1. Cu(100) slab, initially bare, with I surface coverage of 7.9 atoms per square nanometre, 1.01 nm² cell: r2SCAN+rVV10 (remark: a rebuilt layer, which a real surface needn't reach; from a provisional projection) mean ICOHP of the intact back bonds to Cu before the modification (surface Cu bonded to 1 I of the added atoms) -0.88 eV, mean ICOHP of the intact back bonds to Cu after the modification (surface Cu bonded to 1 I of the added atoms) -0.84 eV